Calculated properties

| Crystal | Space group | Method | Result |
|---|---|---|---|
| tetragonal Cr1 Fe1 Mn1 Se4 | No. 91 | r2SCAN meta-GGA | mean Bader effective charge QB of Mn 1.13 e; mean Bader effective charge QB of Fe 1.18 e; mean Bader effective charge QB of Cr 1.27 e; mean Bader effective charge QB of Se -0.90 e |
| orthorhombic Ba5 Sb2 Si1 | No. 62 | r2SCAN+rVV10 | mean Bader effective charge QB of Ba 1.17 e; mean Bader effective charge QB of Si -2.06 e; mean Bader effective charge QB of Sb -1.90 e |
| Ba3Sc2O7 | I4/mmm | r2SCAN meta-GGA | mean Bader effective charge QB of Ba 1.56 e; mean Bader effective charge QB of Sc 2.06 e; mean Bader effective charge QB of O -1.26 e |
| monoclinic Ca2 Np1 O8 Pa1 | No. 10 | r2SCAN meta-GGA | mean Bader effective charge QB of Ca 1.62 e; mean Bader effective charge QB of Pa 2.96 e; mean Bader effective charge QB of Np 2.91 e; mean Bader effective charge QB of O -1.14 e |
| AuIn | P63/mmc | r2SCAN meta-GGA | mean Bader effective charge QB of Au -0.74 e; mean Bader effective charge QB of In 0.74 e |
| triclinic F7 Mn6 O5 | No. 1 | r2SCAN+U | mean Bader effective charge QB of Mn 1.87 e; mean Bader effective charge QB of O -1.14 e; mean Bader effective charge QB of F -0.79 e |
| tetragonal Au4 Ba2 Si3 Zn1 | No. 115 | r2SCAN meta-GGA | mean Bader effective charge QB of Ba 1.29 e; mean Bader effective charge QB of Au -0.93 e; mean Bader effective charge QB of Zn 0.40 e; mean Bader effective charge QB of Si 0.25 e |
| monoclinic C2H6BaN4O5 | No. 14 | r2SCAN+rVV10 | mean Bader effective charge QB of Ba 1.70 e; mean Bader effective charge QB of C 1.38 e; mean Bader effective charge QB of O -1.27 e; mean Bader effective charge QB of N -0.46 e; mean Bader effective charge QB of H 0.63 e |
| cubic Ag1 Ce1 Fr2 I6 | No. 225 | r2SCAN+U | mean Bader effective charge QB of Fr 0.87 e; mean Bader effective charge QB of Ag 0.45 e; mean Bader effective charge QB of Ce 1.83 e; mean Bader effective charge QB of I -0.67 e |
| cubic Ce1 Mg1 Ni4 | No. 216 | r2SCAN meta-GGA | mean Bader effective charge QB of Ce 1.15 e; mean Bader effective charge QB of Mg 1.52 e; mean Bader effective charge QB of Ni -0.67 e |
| monoclinic Al1 Cs1 Se4 Th1 | No. 11 | r2SCAN+rVV10 | mean Bader effective charge QB of Cs 0.82 e; mean Bader effective charge QB of Al 2.23 e; mean Bader effective charge QB of Th 2.27 e; mean Bader effective charge QB of Se -1.33 e |
| tetragonal ordered Hf0.5Zr0.5O2 | No. 88 | r2SCAN meta-GGA | mean Bader effective charge QB of Hf 2.74 e; mean Bader effective charge QB of Zr 2.70 e; mean Bader effective charge QB of O -1.36 e |
| Os2MnAl | Fm-3m | r2SCAN meta-GGA | mean Bader effective charge QB of Os -1.52 e; mean Bader effective charge QB of Mn 0.82 e; mean Bader effective charge QB of Al 2.21 e |
| monoclinic Pr2 Rb2 Se6 U1 | No. 12 | r2SCAN+rVV10 | mean Bader effective charge QB of Rb 0.81 e; mean Bader effective charge QB of Pr 1.89 e; mean Bader effective charge QB of U 2.01 e; mean Bader effective charge QB of Se -1.23 e |
| hexagonal Ho1 Pd1 Tl1 | No. 189 | r2SCAN meta-GGA | mean Bader effective charge QB of Ho 1.61 e; mean Bader effective charge QB of Pd -1.10 e; mean Bader effective charge QB of Tl -0.51 e |
| La2Pt3CuSb4 | P-4m2 | r2SCAN meta-GGA | mean Bader effective charge QB of La 1.63 e; mean Bader effective charge QB of Pt -1.21 e; mean Bader effective charge QB of Cu -0.12 e; mean Bader effective charge QB of Sb 0.12 e |